Simulation summary

Calculations on hexagonal Be1 Ca1 Si1 (space group P6$_3$/mmc) with r2SCAN yield a density of 2.25 g/cm³, an energy above competing phases of 27 meV/atom, a cohesive energy of 3.91 eV/atom and a states at Fermi level of 0.21 per eV per atom.
Calculations on L12 Fe$_3$Al (space group Pm$\bar{3}$m) with r2SCAN yield a density of 6.68 g/cm³, an energy above competing phases of 12 meV/atom, a cohesive energy of 4.57 eV/atom and a states at Fermi level of 0.38 per eV per atom. When Fe3Al (DO_3, Fm-3m) is measured, the density is 6750 kg/m³, or 6.75 g/cm³.